Computed values

Compound; Symmetry; System; Functional; Remark; Result
clean Si0.25Ge0.75(001)-2×1; -; band of the Si-H stretch of SiH bonded to two Ge and Si (one mode per cell) at the reacting site after the step Si2H6(g) → Si2H5* + H* (at the two atoms of one dimer (bare Si and bare Si)), simulation cell of 2.5 nm²; r²SCAN+rVV10; "not checked against measurements; this method's intensities are noisy on Si and Ge, and weak ones by twofold or more; the product may have lower forms"; IR band intensity per simulation cell (electric field along the surface normal) 9.8 km/mol
oxygen-deficient Al-doped rutile TiO2 (2 Ti-site Al and 1 O vacancy in 8 f.u.); -; lowest arrangement found, (101) film strained 50% of the way to the lattice of RuO2, space group P1; LDA; not checked against measurements; "strain energy E_strain relative to the zero-stress cell 0.9 meV per formula unit; avg. in-plane stress (tensile +, compressive −) -0.9 GPa; ε_in-plane imposed through the basal lattice constant (tensile strain positive) -0.82 %; film in-plane strain set through cell parameter c (positive in tension) 2.57 %"
unsupported (001) nanosheet comprising 12 cationic layers of m-Hf0.5Zr0.5O2 (P21/c); -; Hf and Zr alternating from plane to plane, clean and uncapped; one-shot HSE06 on r²SCAN+rVV10 orbitals and geometries; not checked against measurements; "surface energy (mean of both faces) 1.54 J/m^2; total energy relative to the bulk m-phase (P21/c) 213.8 meV per cation; bulk energy of the parent phase with respect to monoclinic P21/c bulk 0.1 meV per cation"
the reaction MoO(NH3)Cl2* → MoO(NH2)Cl2* + H* on Mo/N-terminated β-Mo2N(001); -; -; r²SCAN+rVV10//rev-vdW-DF2; this method puts whole depositions too far uphill; energy change of the surface reaction, each species adsorbed on its own -1.09 eV
4H-SiC; -; Fe_{Si} center, 4H polytype, Si(h) site, q = -1, S = 5/2, ~C_3v; r²SCAN on HSE06 geometries; -; "summed spin population Σρ(C) 0.91 electrons; summed spin population Σρ(Fe) 3.77 electrons; summed spin population Σρ(Si) 0.31 electrons"
amorphous multicomponent oxide with In, Ga and Zn cations in a mole ratio of 1:3:6; -; "O atom (bonded to 1 In, 1 Ga and 2 Zn; 3.79 Å from the defect) at interstitial H (charge -1; as H on metal; nearest metals Ga at 1.6 Å, Zn at 1.9 Å, Ga at 2.5 Å, Zn at 3.2 Å and Zn at 3.5 Å)"; r²SCAN; "not checked against measurements; a learned potential made the glass; usually not the lowest form at this charge; without the cell's charged background, about 0.2 eV higher per unit of positive charge; with the core hole its sign may differ"; "initial-state contribution to the O 1s binding energy shift from the average over O atoms in the defect-free film 0.43 eV; initial-state chemical shift of the O 1s XPS binding energy from the same atom's defect-free value -0.13 eV"
HfSiO4; I41/amd; interstitial H next to interstitial H, charge -2, C2 symmetry, atom: the other of the defect's two H, with 2 Si as neighbours; r²SCAN; -; "on-site force constant along the stiffest axis (all other atoms fixed) 15.6 eV/Å²; intermediate principal value of the onsite force-constant tensor Φ_ii (all other atoms clamped) 6.83 eV/Å²; minimum principal value of the onsite force-constant tensor Φ_ii (all other atoms clamped) 3.83 eV/Å²; harmonic zero-point energy difference (H minus D) 79 meV"
gas-phase dissociative electron attachment e⁻ + InMe → In⁻ + CH3; -; -; r²SCAN-D4//ωB97X-D3(BJ); "not checked against measurements; an atom's spin-orbit lowering may be too small"; thermochemical threshold E_th(0 K) 1.57 eV
reaction of water with Ge(OH)3-OSi(OH)3 (SiGe oxide cluster model) that breaks the Ge–O bond in aqueous solution; -; +3 explicit H2O, pure H2O, associative; ωB97M-V/C-PCM//B3LYP-D4; "this method missed its lab check; the vibrations don't confirm a saddle"; ΔG_TS4 relative to the sum of the isolated reactants (Ge-O scission, T = 25 °C) 37.9 kJ/mol
α-Al2O3; R-3c; Ru on Al's site, net spin 1 μB at charge -2 and 2 μB at charge -3, in a metastable form at charge -2; HSE06 + one-dimensional multiphonon theory; "one charge is never the lowest (negative U); the carrier changes its orbital on the way; other routes probably dominate; such values missed their lab check badly, and real capture can be far faster"; "direct multiphonon-emission cross section for conduction-band electron capture at 300 K, q = -2 2.2e-24 cm²; direct multiphonon-emission cross section for conduction-band electron capture at 450 K, q = -2 2.7e-23 cm²; C_n (300 K, direct multiphonon capture, defect charge q = -2 before capture) 4.1e-17 cm³/s; activation energy of the electron capture cross-section near 300 K, charge state -2 0.18 eV"
Mg-Hf co-doped wurtzite GaN with 25% Mg and 25% Hf on the cation sites; -; fully relaxed, single Ga24Mg12Hf12N48 SQS; r²SCAN+rVV10; not checked against measurements; "lattice parameter a 3.338 Å; unit-cell edge c 5.186 Å"
gas-phase reaction In(tBu)Cl2 → InHCl2 + Me2C=CH2; -; -; CCSD(T)//PBE0-D3(BJ); not checked against measurements; molar enthalpy of reaction, Δ_rH_m, at 298 K 92.5 kJ/mol
beta-Ga2O3; C2/m; (Al_{Ga} + v_{Ga}) complex, charge -3, on the Ga site with 4 O at 1.84 to 1.87 Å, atom: O with 1 Al at 1.87 Å and 2 Ga at 1.91 Å, 1.8 Å from the defect; r²SCAN; -; "net Bader charge on O in the ground state -1.40 e; Bader charge difference Δq of O (defective minus pristine crystal) -0.10 e"
non-crystalline sp² BN; -; one H2 molecule, at the TS, bottleneck of one cell, ring = 7 B + 7 N, d(bottleneck center–nearest atom) = 2 Å in the unperturbed host, guest–host d_min = 1.93 Å for H···N; r²SCAN+rVV10; "the glass is a bond-switching model; for the intact gas, which may also react with the glass"; "largest harmonic wavenumber of the guest species with the host immobilized 4420 cm^-1; guest harm. vib. freq. (2nd highest, glass fixed) 1090 cm^-1; 3rd highest harmonic frequency of the guest (host atoms fixed) 760 cm^-1; 4th highest harmonic eigenfrequency of the guest with the glass immobilised 680 cm^-1; 5th highest harmonic eigenfrequency of the guest with the glass immobilised 360 cm^-1"
the Σ65 (740)[001] symmetric tilt grain boundary in fcc Rh; -; -; r²SCAN; -; radius of the largest empty sphere, measured to the nearest atom center 2.23 Å
hydroxylated monoclinic HfO2(001) with 7.6×10¹⁴ cm⁻² bridging OH groups; -; "reaction O-H* + O-Hf(NMe2)3* → (O)2Hf(NMe2)2* + HNMe2 (later ligand exchange; following O-H* + Hf(NMe2)4 → O-Hf(NMe2)3* + HNMe2; the grafted Hf is bonded to two O and one OH of the surface), surface supercell of 1.06 nm²"; r²SCAN+rVV10; this method missed its lab check on barriers; "forward activation energy 0.48 eV; barrier for the back reaction of the adsorbed products 1.18 eV; max(E_j − E_i) over all states i and later states j of the reaction path, including the desorbed state 1.27 eV"